FeCoS₄ (P2/m) | DFT-r2SCAN | elastic constant C11 280 GPa | elastic constant C12 82.2 GPa | elastic constant C13 45.5 GPa | elastic constant C22 248 GPa | elastic constant C23 50.5 GPa | elastic constant C33 327 GPa